{"compound": "Cl-exchanged α-cristobalite SiO2(101) (initially 4.9 single silanols per nm², 2.5 OH per nm² replaced by Cl)", "system": "1.63 nm² supercell", "method": "r2SCAN+rVV10", "mean Bader charge (added Cl bonded to 1 Si) [e]": -0.78, "mean Cl-Si bond length (added Cl bonded to 1 Si) [Å]": 2.034}
{"compound": "Al(CH3)2Cl/Rh(111) adsorption system", "method": "r2SCAN+rVV10//rev-vdW-DF2", "remark": "the same calculation in rev-vdW-DF2 missed its lab check; some starts fell apart, so it may be short-lived; the slab's lower magnetic state isn't used", "adsorption energy (negative if bound) [eV]": -2.44, "formation energy (against Al(s), CH4(g), HCl(g) and H2(g)) [eV]": -2.21}
{"compound": "t-ZrO2 (001) slab in vacuum (P42/nmc, 4 cation layers)", "system": "indexed in a 3.6 × 3.6 × 5.2 Å basis, double-sided H2O adsorption, 2 per side per 26 Å² cell", "method": "one-shot HSE06 on r2SCAN+rVV10 orbitals and geometries", "remark": "not checked against measurements; the film left that phase as it relaxed, and what it became depends on the search; sensitive to the arrangement of H; the k-mesh can miss a band edge", "ionisation energy (mean of both faces) [eV]": 6.67, "electron affinity (mean of both faces) [eV]": 0.82, "calculated band gap (counting any surface states) [eV]": 5.84}
{"compound": "gaseous PCl2(SH)", "system": "name: dichloro(sulfanyl)phosphine", "method": "ωB97M-V//ωB97X-D3(BJ)", "change in the cation's energy on relaxing from the neutral's geometry [eV]": -0.58}